PBEsol gives Ca2AuGe2 (C2/m) a density of states N(E) averaged over approximately E_F ± 0.2 eV of 0.310 states/eV per atom, an isotropic shear modulus μ (Hill approximation) of 40.97 GPa, a Young's modulus (Voigt–Reuss–Hill average) of 101.3 GPa, a Poisson's ratio (Voigt–Reuss–Hill average) of 0.236, a polycrystalline P-wave velocity of 4.314 km/s and a polycrystalline shear wave velocity of 2.535 km/s. LDA gives the (100) surface of CuAuSn (I4/mmm) (6.1 Å film) (remark: doubtful) a density of states N(E) averaged over approximately E_F ± 0.2 eV of 0.357 states/eV per atom. HISS gives a thin film exposing the (001) face of MgTaGe (~14 Å thick, indexed on the ordered crystal's axes) a density of states N(E) averaged over approximately E_F ± 0.2 eV of 0.418 states/eV per atom. LDA predicts that a thin film exposing the (11-20) face of ScCu4P2 (thickness ≈ 8 Å, indices referred to the ordered cell, Co substituted for the outermost Cu) has a density of states N(E) averaged over approximately E_F ± 0.2 eV of 0.922 states/eV per atom, a spin polarization near E_F of -40.69 % and a largest local magnetic moment (spin contribution) of 1.058 Bohr magnetons. rVV10 predicts that a sheet of Zr3Se4Te2 (C2/m) (1 layer) has a density of states N(E) averaged over approximately E_F ± 0.2 eV of 0.197 states/eV per atom. TASK gives the Ni2Sn3 (0001) surface (P6_3/mmc) (18.5 Å thick film) a density of states N(E) averaged over approximately E_F ± 0.2 eV of 0.409 states/eV per atom. HISS gives the SrCuPtGe2 (100) surface (I-4m2) (6.4 Å thick film) (remark: doubtful) a density of states N(E) averaged over approximately E_F ± 0.2 eV of 0.391 states/eV per atom. r2SCAN predicts that the RuPt4Pd3 (100) surface (I4/mmm) (7.7 Å thick film) has a density of states N(E) averaged over approximately E_F ± 0.2 eV of 1.639 states/eV per atom.